We ran DFT-r2SCAN on thorium dicarbide (#139) (spin-restricted) and found that its E_form is -0.4 eV/atom. In experiments on ThC2 (monoclinic, C2/c), the formation enthalpy is -117.2 kJ/mol (298 K). We ran DFT-r2SCAN on CsRu2Sb2 (#139) and found that its E_form is -0.2 eV/atom. We ran DFT-r2SCAN on MgBe3Te2Se2 (#31) and found that its E_form is -0.8 eV/atom. When Y4PoTe5 (#22) is calculated with r2SCAN+rVV10, the E_form is -1.6 eV/atom. When CsGaTe2 (#15) is calculated with DFT-r2SCAN, the E_form is -0.9 eV/atom. When ZnGaGeAs3 (C2221) is calculated with r2SCAN+rVV10, the E_form is -0.3 eV/atom. We ran r2SCAN+rVV10 on Al2SeS2 (Cc) and found that its E_form is -1.2 eV/atom. When GaIr2O6 (P42/mnm) is calculated with DFT-r2SCAN, the E_form is -1.2 eV/atom. When NaLuP2S6 (#146) (spin-restricted) is calculated with r2SCAN+rVV10, the E_form is -1.0 eV/atom. We ran DFT-r2SCAN on wurtzite-stannite Cu2HgSiSe4 and found that its E_form is -0.4 eV/atom. When Y15ThO24 (#148) is calculated with DFT-r2SCAN, the E_form is -3.8 eV/atom. We ran DFT-r2SCAN on La3InSe6 (P21212) and found that its E_form is -1.9 eV/atom.